Q: What does r²SCAN give for the Ni-F complex formed by replacing two Cu atoms with one Ni and one F in copper (space group #225) (108-site supercell, 2.07 Å apart, on lattice sites 2.53 Å apart, sharing 4 host neighbours)?
A: The minimum F-Cu distance is 2.30 Å and the displacement of F from the ideal lattice site is 0.50 Å.